Computed values

- Cs1 Sb1 Se2 in P2_1/c: HSE06 unit cell dimension a 8.033 angstrom, lattice parameter b 10.306 angstrom, cell parameter along the c axis 7.414 angstrom, unit-cell angle β 101.65 deg